Q: What does rev-vdW-DF2 give for a neutral Pt-on-Nb antisite in NbPt6Sn (P4/mmm) (32-atom cell)?
A: The density of states within about 0.4 eV of the Fermi level is 0.573 states/eV per atom.

Task: estimate the HSE06+D3(BJ) result for a neutral Se-on-Te antisite in Mo2Se3Te (Pm) (24-atom cell) (remark: doubtful: the average over energy may be far from the value at the Fermi level itself, and can even change the other way).
Answer: density of states within about 0.4 eV of the Fermi level 0.134 states/eV per atom

Q: What does HISS give for a neutral H interstitial in Pt4PdCu4 (I4/mmm) (27-atom cell)?
A: The density of states within about 0.4 eV of the Fermi level is 0.353 states/eV per atom.

Q: What does AM05 give for A15 Mo3Si (Pm-3n)?
A: The density of states within about 0.4 eV of the Fermi level is 0.485 states/eV per atom.

Q: What does r2SCAN+rVV10 give for ScNi4Ga (Cmmm, No. 65)?
A: The density of states within about 0.4 eV of the Fermi level is 0.649 states/eV per atom.

Q: What does HSE06 give for a Pd-for-Mo substitution (6-fold site) in Mo3B2 (P4/mbm, No. 127) (1 of 18 replaced)?
A: The density of states within about 0.4 eV of the Fermi level is 0.372 states/eV per atom.

Q: What does vdW-DF-cx give for a neutral Au vacancy in BaAu2In (R-3m) (32-atom cell)?
A: The density of states within about 0.4 eV of the Fermi level is 0.547 states/eV per atom.

Task: estimate the GFN1-xTB (tight binding) result for a neutral vacancy on the C sublattice (site 2 of 4) in WSi5C6 (Pmm2, No. 25) (48-atom host supercell).
Answer: density of states within about 0.4 eV of the Fermi level 0.176 states/eV per atom

Task: estimate the PBEsol result for Hf6FeSe2 (P31m, No. 157).
Answer: density of states within about 0.4 eV of the Fermi level 0.672 states/eV per atom

Task: estimate the r2SCAN+SOC result for a Cd-for-In substitution (site 3 of 3) in NiIn6 (P4/mmm, No. 123) (1 of 24 replaced).
Answer: density of states within about 0.4 eV of the Fermi level 0.479 states/eV per atom

Task: estimate the HISS result for Nb2WMo4 (R3m, No. 160).
Answer: density of states within about 0.4 eV of the Fermi level 0.366 states/eV per atom

Q: What does r²SCAN give for Y substituting for Ti in MoSi2-type Ti2Pd (I4/mmm) (1 in 18)?
A: The density of states within about 0.4 eV of the Fermi level is 0.727 states/eV per atom.

Q: What does LDA give for V5BGe3 (P63/mcm, No. 193)?
A: The density of states within about 0.4 eV of the Fermi level is 0.764 states/eV per atom.

Task: estimate the HSEsol result for a substitutional In atom in hcp Ag (P63/mmc, No. 194) (1 of 36 replaced) (remark: doubtful).
Answer: density of states within about 0.4 eV of the Fermi level 0.203 states/eV per atom

Q: What does PBEsol give for a Nb-for-vanadium substitution (site 2 of 2) in V4MoRh5 (P4/mmm, No. 123) (doped with 12.5% niobium)?
A: The density of states within about 0.4 eV of the Fermi level is 0.992 states/eV per atom.

Task: estimate the PBEsol result for Y2AgZn3Ga4 (P-4m2, No. 115).
Answer: density of states within about 0.4 eV of the Fermi level 0.345 states/eV per atom